DFT results

Ba₄InNbO₈ (space group Cmmm), holes / HSE06 + spin-orbit coupling / Seebeck coefficient at 300 K (doping 1e+18 per cm³) 595 μV/K / Seebeck coefficient at 300 K (doping 1e+19 per cm³) 399 μV/K / Seebeck coefficient at 300 K (doping 1e+20 per cm³) 222 μV/K / Seebeck coefficient at 300 K (doping 1e+21 per cm³) 126 μV/K
S₃Sc₂ (space group C2/m), holes / r2SCAN + spin-orbit coupling / Seebeck coefficient at 300 K (doping 1e+18 per cm³) 495 μV/K / Seebeck coefficient at 300 K (doping 1e+19 per cm³) 303 μV/K / Seebeck coefficient at 300 K (doping 1e+20 per cm³) 141 μV/K / Seebeck coefficient at 300 K (doping 1e+21 per cm³) 51 μV/K
BCa₃N₃ (space group P4/mmm), electrons / HSE06 + spin-orbit coupling / Seebeck coefficient at 300 K (doping 1e+18 per cm³) -377 μV/K / Seebeck coefficient at 300 K (doping 1e+19 per cm³) -189 μV/K / Seebeck coefficient at 300 K (doping 1e+20 per cm³) -57 μV/K
Hg₃SSe₂ (space group Cc), holes / r2SCAN + spin-orbit coupling (remark: The undoped crystal's own electrons and holes change the coefficient by 10 μV/K or more up to 10¹⁹ per cm³ at 300 K, up to 10²⁰ at 600 K and up to 10²⁰ at 900 K, and the second set's often at heavier doping and lower temperature too. Those values, of which some even have their sign reversed, hang on the gap, and on giving electrons and holes the same relaxation time. r2SCAN can close a real gap. HSE06 gives these bands no gap) / Seebeck coefficient at 300 K (doping 1e+18 per cm³) -41 μV/K / Seebeck coefficient at 300 K (doping 1e+19 per cm³) 86 μV/K / Seebeck coefficient at 300 K (doping 1e+20 per cm³) 142 μV/K / Seebeck coefficient at 300 K (doping 1e+21 per cm³) 51 μV/K
CdMg₂Te₅Zn₂ (space group I4̄m2), holes / r2SCAN + spin-orbit coupling / Seebeck coefficient at 300 K (doping 1e+18 per cm³) 466 μV/K / Seebeck coefficient at 300 K (doping 1e+19 per cm³) 279 μV/K / Seebeck coefficient at 300 K (doping 1e+20 per cm³) 131 μV/K / Seebeck coefficient at 300 K (doping 1e+21 per cm³) 34 μV/K
BiCaO₃ (space group R3), electrons / r2SCAN + spin-orbit coupling (remark: The electrons are so heavy that they may hop rather than move in bands, which the calculation assumes) / Seebeck coefficient at 300 K (doping 1e+18 per cm³) -782 μV/K / Seebeck coefficient at 300 K (doping 1e+19 per cm³) -583 μV/K / Seebeck coefficient at 300 K (doping 1e+20 per cm³) -385 μV/K / Seebeck coefficient at 300 K (doping 1e+21 per cm³) -189 μV/K
O₁₆Sn₇Ti (space group Immm), holes / r2SCAN + spin-orbit coupling / Seebeck coefficient at 300 K (doping 1e+18 per cm³) 550 μV/K / Seebeck coefficient at 300 K (doping 1e+19 per cm³) 353 μV/K / Seebeck coefficient at 300 K (doping 1e+20 per cm³) 170 μV/K / Seebeck coefficient at 300 K (doping 1e+21 per cm³) 51 μV/K
Ba₃MgO₈Si₂ (space group P3̄), electrons / r2SCAN + spin-orbit coupling / Seebeck coefficient at 300 K (doping 1e+18 per cm³) -578 μV/K / Seebeck coefficient at 300 K (doping 1e+19 per cm³) -381 μV/K / Seebeck coefficient at 300 K (doping 1e+20 per cm³) -194 μV/K / Seebeck coefficient at 300 K (doping 1e+21 per cm³) -61 μV/K
F₆HfK₂ (space group C2/c), electrons / r2SCAN + spin-orbit coupling (remark: The electrons are so heavy that they may hop rather than move in bands, which the calculation assumes) / Seebeck coefficient at 300 K (doping 1e+18 per cm³) -712 μV/K / Seebeck coefficient at 300 K (doping 1e+19 per cm³) -514 μV/K / Seebeck coefficient at 300 K (doping 1e+20 per cm³) -320 μV/K / Seebeck coefficient at 300 K (doping 1e+21 per cm³) -149 μV/K
Al₆CrO₁₆Sr₄ (space group I4̄m2), electrons / HSE06 + spin-orbit coupling (remark: The electrons are so heavy that they may hop rather than move in bands, which the calculation assumes) / Seebeck coefficient at 300 K (doping 1e+18 per cm³) -678 μV/K / Seebeck coefficient at 300 K (doping 1e+19 per cm³) -479 μV/K / Seebeck coefficient at 300 K (doping 1e+20 per cm³) -283 μV/K / Seebeck coefficient at 300 K (doping 1e+21 per cm³) -96 μV/K
Ca₂GeO₄ (space group Fddd), electrons / r2SCAN + spin-orbit coupling / Seebeck coefficient at 300 K (doping 1e+18 per cm³) -387 μV/K / Seebeck coefficient at 300 K (doping 1e+19 per cm³) -198 μV/K / Seebeck coefficient at 300 K (doping 1e+20 per cm³) -61 μV/K
Ag₂GeTe₃ (space group Cc), holes / HSE06 + spin-orbit coupling / Seebeck coefficient at 300 K (doping 1e+18 per cm³) 387 μV/K / Seebeck coefficient at 300 K (doping 1e+19 per cm³) 216 μV/K / Seebeck coefficient at 300 K (doping 1e+20 per cm³) 97 μV/K / Seebeck coefficient at 300 K (doping 1e+21 per cm³) 34 μV/K
ordered Mg₀.₅Hg₀.₅Se (space group R3m), electrons / r2SCAN + spin-orbit coupling (remark: The undoped crystal's own electrons and holes change the coefficient by 10 μV/K or more up to 10¹⁸ per cm³ at 900 K, and the second set's often at heavier doping and lower temperature too. Those values hang on the gap, and on giving electrons and holes the same relaxation time. r2SCAN usually makes a gap too narrow. HSE06 gives these bands a gap of 1.00 eV) / Seebeck coefficient at 300 K (doping 1e+18 per cm³) -187 μV/K / Seebeck coefficient at 300 K (doping 1e+19 per cm³) -61 μV/K
Bi2ScAlO6 (space group P21/c), electrons / r2SCAN + spin-orbit coupling / Seebeck coefficient at 300 K (doping 1e+18 per cm³) -576 μV/K / Seebeck coefficient at 300 K (doping 1e+19 per cm³) -381 μV/K / Seebeck coefficient at 300 K (doping 1e+20 per cm³) -212 μV/K / Seebeck coefficient at 300 K (doping 1e+21 per cm³) -104 μV/K
TiRuIrIn (space group F-43m), electrons / HSE06 + spin-orbit coupling / Seebeck coefficient at 300 K (doping 1e+18 per cm³) -448 μV/K / Seebeck coefficient at 300 K (doping 1e+19 per cm³) -466 μV/K / Seebeck coefficient at 300 K (doping 1e+20 per cm³) -272 μV/K / Seebeck coefficient at 300 K (doping 1e+21 per cm³) -87 μV/K
CuP₁₀ (space group P1̄), holes / r2SCAN + spin-orbit coupling (remark: The undoped crystal's own electrons and holes change the coefficient by 10 μV/K or more up to 10¹⁸ per cm³ at 900 K, and the second set's often at heavier doping and lower temperature too. Those values hang on the gap, and on giving electrons and holes the same relaxation time. r2SCAN usually makes a gap too narrow. HSE06 gives these bands a gap of 1.67 eV) / Seebeck coefficient at 300 K (doping 1e+18 per cm³) 622 μV/K / Seebeck coefficient at 300 K (doping 1e+19 per cm³) 423 μV/K / Seebeck coefficient at 300 K (doping 1e+20 per cm³) 225 μV/K / Seebeck coefficient at 300 K (doping 1e+21 per cm³) 31 μV/K